formula & space group & system & experiment & theory & remark & result \\
\hline
calcium titanium fluoride CaTiF5 & C2/c & - & - & r2SCAN meta-GGA & - & computed widest gap near the Fermi level 4.891 eV; computed gap between filled and empty levels 0.992 eV \\
C4 K3 N4 O2 Re1 & P-1 & - & - & DD-r²SCANH & - & computed widest gap near the Fermi level 6.510 eV; computed gap between filled and empty levels 6.510 eV \\
zinc-blende GaN & F-43m & - & a = 4.5 Å (zincblende, 298 K), density = 6.095 g/cm³ (zincblende) & r2SCAN meta-GGA & - & lattice constant a 4.507 Å; density 6.074 g/cm³; mean distance to the nearest neighbour 1.952 Å; mean distance from Ga to its 4 nearest neighbours 1.952 Å \\
Nb-Co-Al compound NbCo2Al3 & P4/mmm & - & - & SevenNet-l3i5 (machine-learned potential) & - & volume 13 Å³ per atom \\
Ra-Zn-Bi compound Ra2ZnBi2 & Ibam & - & - & GGA-PBEsol & - & volume 39 Å³ per atom \\
Ag2Ti2HfS6 & P-31m & neutral S vacancy, 33-atom cell & - & r2SCAN meta-GGA & - & density of states within about 0.4 eV of the Fermi level 0.540 states/eV per atom \\
lanthanum ruthenium iron phosphide LaRuFeP2 & I-4m2 & (1 0 0)-oriented surface, 5.9 Å film & - & HSE06 hybrid DFT & - & work function 4.2 eV \\
Y-Mn-Co compound YMnCo4 & F-43m & neutral yttrium vacancy defect, 24-atom cell & - & GGA-PBEsol & - & density of states within about 0.4 eV of the Fermi level 1.098 states/eV per atom; spin polarisation near the Fermi level -52.44 %; largest spin moment on one atom 3.663 μB \\
Ca-Mg-Zn compound CaMg6Zn6 & P6/mmm & neutral calcium-on-zinc antisite, 39-atom cell, from the pure elements & - & HSE06 hybrid DFT & doubtful: it includes the strain energy of another functional's geometry & formation energy 1.7 eV \\
Zr-Pt-Pd compound Zr6PtPd & I4/mmm & (1 0 0)-oriented surface, 4.7 Å film & - & HSE12s & doubtful & density of states within about 0.2 eV of the Fermi level 0.749 states/eV per atom \\
Co3AuSb12 & R-3 & neutral Co-on-Sb antisite (next to 2 Co), 32-atom cell & - & r2SCAN meta-GGA & - & density of states within about 0.4 eV of the Fermi level 0.328 states/eV per atom; spin polarisation near the Fermi level -2.44 %; net spin moment of the cell 2.599 μB; largest spin moment on one atom 2.073 μB \\
manganese germanide Mn2Ge & I4/mmm & iron-for-manganese substitution (12-fold site), 25% Fe & - & GGA-PBEsol & - & lattice constant a 3.521 Å; lattice constant c 12.35 Å; mean distance from the doped site to its 12 nearest neighbours 2.549 Å; change in volume per atom 0.825 % \\